| Formula | Space group | Method | Remark | Result |
|---|---|---|---|---|
| NaCsTe | P4/nmm | HSE | - | calculated band gap Eg 2.8 eV |
| Sn2CaSb | P4/mmm | LAK | doubtful | ⟨vF⟩ 7.763 10⁵ m/s |